Formula  Symmetry  System  Method  Work function [eV]  lab value
orthorhombic YMn₂PN  Cmcm, #63  (100)-oriented surface, 7.1 Å thick layer  GGA-PBEsol  3.94  -
ThCr2Si2-type SrCo₂Si₂  -  (100)-oriented surface, 5.8 Å thick layer  r²SCAN  3.66  -
BaAuO2  R-3m  (10-10) surface, 10.9 Å film  WC  4.35  -
monoclinic Pd₅Zn₆  C2/m, #12  (010)-oriented surface, 12.8 Å thick layer  HSE  4.41  -
ε-W₂C  -  (112̄0)-oriented surface, 10.4 Å thick layer  HSEsol  3.80  W2C (phase not stated): work function = 3.8 eV
TiPd₂Sn  -  slab cut parallel to the (100) plane, t_film ≈ 8 Å, surface ∥ parent {110}_tet, Rh replacing the outermost Pd  GGA-PBEsol  4.16  -
hexagonal Sc₃RuCo₂Sn₃  P6̄2m, #189  (101̄0)-oriented surface, 6.4 Å thick layer  vdW-DF2  3.51  -
CoAgAl2  I-4m2  (100) surface, 5.5 Å film  r2SCAN+rVV10  4.56  -